GaAlN2 in R3m, (11-20) slab, slab thickness = 4.7 Å by DFT (PBE) -> E_vac − E_VBM 5.33 eV
GaAlO3 in Pmn21, (100) surface, 6.1 Å film by PBE+D3(BJ) (remark: doubtful: the cells may differ in a second way, such as a distortion that only some of them made, so their differences needn't come from the stated change) -> E_vac − E_VBM 6.96 eV
LaSO in Cmce, (110) slab, slab thickness = 10.7 Å by DFT (PBEsol) -> E_vac − E_VBM 3.53 eV
ZrTiS4 in P21/m, (010) slab, slab thickness = 7.3 Å by r2SCAN meta-GGA -> E_vac − E_VBM 6.23 eV
3C-SiC in F-43m, (110) surface, 13.9 Å film, hydrogen-capped by HSE06@PBE -> E_vac − E_VBM 5.68 eV
PbSb2O6-type SrSb2O6 in P-31m, (10-11) surface, 7.0 Å film by DFT (PBEsol) -> E_vac − E_VBM 6.66 eV
ScInN2 in P3m1, (11-20) slab, slab thickness = 8.9 Å by B3LYP+D3(BJ)-ATM -> E_vac − E_VBM 5.32 eV
PbSnO2 in P4/nmm, sheet, 1 layer by PBE0@PBE (remark: doubtful) -> E_vac − E_VBM 5.42 eV